When the Al_Hf-Lu_Hf complex in monoclinic hafnia [P21/c, no. 14] (charge -2, atom: Al with 6 O at 1.86 to 2.11 Å, part of the defect) is calculated with HSE06 ΔSCF on r²SCAN geometries (remark: such values missed their lab check, which had only other elements), the core-level Al 2p binding-energy shift (relative to Al on Hf's site at charge -1) is -0.38 eV.